body-centered cubic Ra (110) surface, slab thickness = 17.9 Å / r²SCAN+SOC / density of states within about 0.2 eV of the Fermi level: 1.083 states/eV per atom
Ni1 P1 S2 Se1 (No. 5) / PBE+D3(BJ) / density of states within about 0.2 eV of the Fermi level: 0.459 states/eV per atom / spin polarisation near the Fermi level: -0.24 % / largest spin moment on one atom: 1.092 μB
Cu1 Sn1, (10$\bar{1}$0)-cut slab, thickness ≈ 7 Å / PW91 (remark: doubtful) / density of states within about 0.2 eV of the Fermi level: 0.479 states/eV per atom
Li3Cd (Fm-3m), (110) surface, 9.3 Å film / PBEsol / density of states within about 0.2 eV of the Fermi level: 0.557 states/eV per atom
Co3 Cu2 (001) surface (No. 12), slab thickness = 3.9 Å / PBE / density of states within about 0.2 eV of the Fermi level: 1.138 states/eV per atom / spin polarisation near the Fermi level: -70.83 % / largest spin moment on one atom: 1.734 μB
NiSi, (001) film, about 11 Å thick / revPBE / density of states within about 0.2 eV of the Fermi level: 0.391 states/eV per atom
B2 Fe1 Ni1 (100) surface (No. 31), slab thickness = 6.1 Å / RPBE (remark: doubtful) / density of states within about 0.2 eV of the Fermi level: 0.528 states/eV per atom
Ge1 Si3 W2, (010)-cut slab, t$_{film}$ ≈ 12 Å, surface ∥ parent {110}_tet, Pd replacing the outermost Ge / PBEsol / density of states within about 0.2 eV of the Fermi level: 0.478 states/eV per atom
B20 AlPt (001) surface, slab thickness = 7.3 Å / PBEsol / density of states within about 0.2 eV of the Fermi level: 0.351 states/eV per atom
Ge2 Ni1 Pt1 (No. 11) / PBE / density of states within about 0.2 eV of the Fermi level: 0.380 states/eV per atom
Ge1 Si1 W1 (100) surface (No. 65), slab thickness = 4.7 Å / r²SCAN / density of states within about 0.2 eV of the Fermi level: 0.631 states/eV per atom
C2 Hf1 Nb1 (110) surface (No. 123), slab thickness = 4.5 Å / PBEsol / density of states within about 0.2 eV of the Fermi level: 0.320 states/eV per atom
Al1 Ga1 (100) surface (No. 39), slab thickness = 13.7 Å / LDA (VWN) (remark: doubtful) / density of states within about 0.2 eV of the Fermi level: 0.247 states/eV per atom
NiCuAl2 (P4/mmm) / PBEsol / density of states within about 0.2 eV of the Fermi level: 0.239 states/eV per atom / mean Fermi velocity: 8.929 10⁵ m/s
D023 TiAl3 (I4/mmm), (100) surface, 7.8 Å film / r²SCAN / density of states within about 0.2 eV of the Fermi level: 0.572 states/eV per atom
Ag1 Au1 Sn1 (100) surface (No. 107), slab thickness = 7.3 Å / revPBE (remark: doubtful) / density of states within about 0.2 eV of the Fermi level: 0.352 states/eV per atom